DFT results

- rhombohedral Sn2InNi3 (space group R32, No. 155): SevenNet-l3i5 (machine-learned potential) E_form -0.18 eV per atom